## Si(100)-(2×1), with one OH and one H on each dimer, and every OH on the same side of the row, reaction Mo(CO)6 → Mo(CO)5* + CO, 1.18 nm² cell
ωB97M-V//r2SCAN+rVV10 results
remark: r2SCAN+rVV10 missed its lab check on barriers
transition-state energy relative to the adsorbed state: 1.42 eV
saddle-point energy relative to the isolated reactants: 0.84 eV

## methylated amorphous SiO$_{2}$ as a model for SiOCH, with 2.8 Si–CH$_{3}$ nm⁻² and 1.4 OH nm⁻², reaction C5H9O2* + H* → tBuCOOH at a full inhibitor layer of pivalic acid (bound by tBuCOOH + OH* → C5H9O2* + H2O; 0.7 per nm²), 1.45 nm² surface unit cell
r2SCAN+rVV10 results
remark: this method missed its lab check on layers' densities and losses; a lower path may exist; one patch of a glass that a learned potential made; the products lie above the transition state; the saddle may be that of another motion; the slab may have a lower form
activation energy barrier: 0.91 eV

## Ge(100)-(2×1):H with one H per dimer atom, etch step (*Ge)2(*GeH)GeH + HBr(g) → (*Ge)2(*GeH)GeBr + H2(g) (HBr replacing H), 1.28 nm² supercell
r2SCAN+rVV10 results
remark: this method missed its lab check on barriers; a lower path may exist
ΔE‡ relative to the adsorbed reactants: 1.06 eV
ΔE$_{TS}$ vs. isolated reactants: 0.85 eV
E$_{a}$,rev (from adsorbed products): 1.78 eV
effective barrier (largest energy rise from an earlier to a later state along the pathway, including desorption): 1.06 eV

## bare Co(0001), reaction Ru(dmbd)(CO)3 → Ru(dmbd)(CO)2* + CO* (Ru(dmbd)(CO)3 = tricarbonyl(2,3-dimethylbutadiene)ruthenium), 0.84 nm² cell
rev-vdW-DF2//r2SCAN+rVV10 results
remark: r2SCAN+rVV10 missed its lab check on barriers
transition-state energy relative to the adsorbed state: 0.09 eV
saddle-point energy relative to the isolated reactants: -2.46 eV